With r2SCAN+D4, we obtain for a sheet of LaTe2S [Cmcm] (1 layer) a density of states N(E) averaged over approximately E$_{F}$ ± 0.2 eV of 0.157 states/eV per atom.
Calculations on the (10-10) surface of Sc2Rh3Ga [P-3m1] (3.8 Å film) with vdW-DF2 yield a density of states N(E) averaged over approximately E$_{F}$ ± 0.2 eV of 0.424 states/eV per atom.
With DFT-PBEsol, we obtain for a (110)-oriented surface of InPtY$_{2}$ [P4/mmm] (5.0 Å thick) a density of states N(E) averaged over approximately E$_{F}$ ± 0.2 eV of 0.913 states/eV per atom.
With DFT-PBEsol, we obtain for a (010)-oriented surface of η-Sn$_{4}$Au [Ccce] (5.9 Å thick) (remark: doubtful) a density of states N(E) averaged over approximately E$_{F}$ ± 0.2 eV of 0.510 states/eV per atom.